We ran DFT (r2SCAN) on Ta-segregated Mo(110)/Ti(0001) coincidence interface (most stable site, one solute atom per 1.05 nm², matched at 15:14 surface cells, rotated by 0.4°, Ti strained by 1.4% and -0.6%) (remark: an idealized interface, with no sites tried inside the Ti; the partner has distorted) and found that its shortest Ta-Mo distance from the solute is 2.72 Å, its Hirshfeld magnetic moment of the Ta solute is 0.00 μB and its Voronoi volume of the Ta solute is 15.9 Å³.